According to r2SCAN ΔSCF on r2SCAN+rVV10 geometries, a surface O atom (bonded to Si, and to Sn of the adsorbate; level with the adsorbate-free surface's top heavy atom) beside the adsorbed product of the step O-H* + Sn(NMe2)4 → O-Sn(NMe2)3* + HNMe2 on Si(100)-2×1 surface saturated with H–Si–Si–OH dimers, all oriented the same way within a row (surface coverage 0.85 nm⁻²) (remark: its lab check passed, but had no case like this; the surface is metastable, as it has a lower form; the product may have lower forms) has a core-level O 1s binding energy (from the vacuum level of the adsorbate-free surface, calibrated to one measured line) of 535.29 eV.